Computed values

* gaseous W(CO)3(N2)⁺, doublet, cation of: tricarbonyl(dinitrogen)tungsten: ωB97X-D3(BJ) maximum C-W-N angle 175 deg